The reaction O-Si(SiCl3)(OH)2* + H2O → O-Si(OH)3* + SiHCl3 (co-reactant's ligand exchange; following O-H* + Si2Cl6 → O-Si(SiCl3)Cl2* + HCl and then O-Si(SiCl3)Cl2* + H2O → O-Si(SiCl3)Cl(OH)* + HCl and then O-Si(SiCl3)Cl(OH)* + H2O → O-Si(SiCl3)(OH)2* + HCl; the grafted Si is bonded to one O of the surface; SiCl3 = trichlorosilyl) on OH-terminated α-cristobalite SiO2(101) with 4.9 OH nm⁻² as single silanols (in-plane supercell area of 1.63 nm²) was studied in RPBE//r2SCAN+rVV10 (remark: not checked against measurements), where its adsorption energy E_ads of the reactant (negative = exothermic) equals -0.44 eV, its ΔE_rxn (separated reactants → separated products) equals -1.07 eV, its ΔE_rxn (separated reactants → separated products, best site found) equals -1.12 eV, its reaction energy from isolated reactants to adsorbed products (before desorption) equals -0.81 eV and its desorption energy E_des of the gaseous product equals -0.26 eV.